First-principles data

Within HSE, Ge<sub>3</sub>Si<sub>2</sub>C [P3m1, No. 156] (remark: doubtful: it includes the strain energy of another functional's geometry) is found to have a formation energy from the elements of 0.44 eV/atom.
Within GGA-PBEsol, CaMn<sub>2</sub>O<sub>5</sub> [Pmmn, No. 59] (remark: not the ground state) is found to have a formation energy from the elements of -1.95 eV/atom.
Within r²SCAN, LaZnGa [P6<sub>3</sub>/mmc, No. 194] is found to have a formation energy from the elements of -0.60 eV/atom.
Within BLYP+D3, LiAg<sub>2</sub>PCl<sub>6</sub> [R3, No. 146] (remark: doubtful: it includes the strain energy of another functional's geometry) is found to have a formation energy from the elements of -1.00 eV/atom.
MgRuNi<sub>2</sub>C [P4/mmm, No. 123] was studied in GGA-PBEsol, where its formation energy from the elements equals -0.14 eV/atom.
Within rVV10, C<sub>5</sub>H<sub>13</sub>Cl<sub>3</sub>N<sub>2</sub>Zn [P2<sub>1</sub>, No. 4] is found to have a formation energy from the elements of -0.43 eV/atom.
Within PET-MAD-S 1.6 (machine-learned potential), Li<sub>2</sub>ZnSiS<sub>2</sub>Te<sub>2</sub> [C2, No. 5] is found to have a formation energy from the elements of -0.89 eV/atom.
Mg<sub>2</sub>SnTe<sub>4</sub> [I-42m, No. 121] was studied in GGA-PBEsol, where its formation energy from the elements equals -0.47 eV/atom.
HfCo<sub>4</sub>Al<sub>5</sub> [P4/mmm, No. 123] was studied in GGA-PBEsol, where its formation energy from the elements equals -0.56 eV/atom.
MoSnPt<sub>3</sub>Se<sub>10</sub> [P3m1, No. 156] was studied in DFT-LDA (remark: doubtful: it includes the strain energy of another functional's geometry), where its formation energy from the elements equals -0.31 eV/atom.
Within MACE-MPA-0 (machine-learned potential), AgPbSBr [P4/nmm] (remark: doubtful: it includes the strain energy of another functional's geometry) is found to have a formation energy from the elements of -0.24 eV/atom.
TiSiC<sub>2</sub> [P6<sub>3</sub>mc, No. 186] was studied in SCAN, where its formation energy from the elements equals -0.22 eV/atom.
Within PET-MAD-S 1.6 (machine-learned potential), In<sub>5</sub>SbAlP<sub>7</sub> [R3m, No. 160] is found to have a formation energy from the elements of -0.26 eV/atom.
Within DFT-LDA, NaGaSe<sub>2</sub> [Ibam, No. 72] (remark: doubtful: it includes the strain energy of another functional's geometry) is found to have a formation energy from the elements of -0.83 eV/atom.
C8H6O2 [P21/c] was studied in TM (remark: doubtful: it includes the strain energy of another functional's geometry), where its formation energy from the elements equals -0.16 eV/atom.
Within MACE-MPA-0 (machine-learned potential), Co<sub>2</sub>CuPtTi<sub>2</sub>Si<sub>6</sub> [Pm, No. 6] (remark: doubtful: the cell's symmetry or starting geometry may have kept it from a lower structure) is found to have a formation energy from the elements of -0.32 eV/atom.
Within AM05, Y<sub>5</sub>Pb<sub>2</sub>O<sub>12</sub> [C2/m, No. 12] (remark: doubtful: it includes the strain energy of another functional's geometry) is found to have a formation energy from the elements of -2.56 eV/atom.
Within PET-OMat-S (machine-learned potential), Zr<sub>3</sub>S<sub>4</sub>Te<sub>2</sub> [P-3m1, No. 164] (remark: doubtful: it includes the strain energy of another functional's geometry) is found to have a formation energy from the elements of -1.32 eV/atom.
Within r²SCAN, La<sub>3</sub>Rh<sub>2</sub>NiSn<sub>3</sub> [P-62m, No. 189] is found to have a formation energy from the elements of -0.85 eV/atom.
Hf<sub>7</sub>Mo [I4/mmm, No. 139] was studied in GGA-PBEsol, where its formation energy from the elements equals 0.11 eV/atom.
Within optB86b-vdW, ZnNbF<sub>6</sub> [Fm-3m, No. 225] is found to have a formation energy from the elements of -2.76 eV/atom.
Within PET-OMat-S (machine-learned potential), V<sub>2</sub>Re<sub>2</sub>S<sub>3</sub>Te<sub>5</sub> [P3m1, No. 156] (remark: doubtful: it includes the strain energy of another functional's geometry) is found to have a formation energy from the elements of -0.21 eV/atom.
ZrTaSi [P-62m, No. 189] was studied in HSE, where its formation energy from the elements equals -0.74 eV/atom.
Cr3As2O8 [P-1] was studied in HSE (remark: not the ground state), where its formation energy from the elements equals -1.65 eV/atom.
Within GGA-PBEsol, Hf<sub>4</sub>InC<sub>2</sub>Bi [P-6m2, No. 187] is found to have a formation energy from the elements of -0.73 eV/atom.
Within vdW-DF-cx, HfZrMo<sub>2</sub>Si<sub>2</sub> [Pmn2<sub>1</sub>, No. 31] (remark: doubtful: it includes the strain energy of another functional's geometry) is found to have a formation energy from the elements of -0.73 eV/atom.
Within PET-OMAD-S (machine-learned potential), Pb2SnS2Te [P-3m1] is found to have a formation energy from the elements of -0.44 eV/atom.
TiTa<sub>2</sub>Ge<sub>6</sub> [C222, No. 21] was studied in GGA-PBEsol, where its formation energy from the elements equals -0.40 eV/atom.
Within r²SCAN, PdCuAu6 [I4/mmm] (remark: doubtful: it includes the strain energy of another functional's geometry) is found to have a formation energy from the elements of -0.03 eV/atom.
Bi<sub>2</sub>FeAlO<sub>6</sub> [P4/mmm, No. 123] was studied in SCAN (remark: doubtful: it includes the strain energy of another functional's geometry), where its formation energy from the elements equals -1.70 eV/atom.
Within GGA-PBEsol, AgCuBr<sub>6</sub> [P312, No. 149] is found to have a formation energy from the elements of -0.22 eV/atom.
Zr3Pd3Al2Ga [Amm2] was studied in r²SCAN, where its formation energy from the elements equals -0.81 eV/atom.